DFT results

potassium tantalum sulfide (KTaS₅) in #14; DFT (r2SCAN); C46 -3.2 GPa
In₂(C₂O₄)(SeO₃)₂·4H₂O in #2; r²SCAN+rVV10; C45 3.7 GPa; C46 1.8 GPa; C56 -4.3 GPa